the reaction Al(CH3)3* + ScCl3* → Al(CH3)3Cl* + ScCl2* on the Al/Sc-terminated Al3Sc(111) surface was studied in harmonic transition-state theory on r2SCAN+rVV10//rev-vdW-DF2 (remark: the same calculation in rev-vdW-DF2 missed its lab check on barriers; only an estimate, as no saddle converged), where its log10 of the forward rate constant in s⁻¹ (200 °C, per site at unit coverages) equals 0.5, its log10 of the forward rate constant in s⁻¹ (300 °C, per site at unit coverages) equals 2.4 and its log10 of the forward rate constant in s⁻¹ (400 °C, per site at unit coverages) equals 3.8.